DFT results

Cd2Zr3O8 [C2/m]
functional: r2SCAN+rVV10
computed band gap: 3.7 eV

InGa2AlAs4 [Pmm2]
functional: DFT-PBEsol
volume: 24 Å³ per atom

LiScNiSi [F-43m]
functional: PET-OMat-S (machine-learned potential)
lowest optical phonon at the zone centre (negative if imaginary): 214.8 cm⁻¹

ordered Ba0.25Ca0.75Se [P4/mmm], under 4 GPa
functional: DFT-PBEsol
static permittivity: 14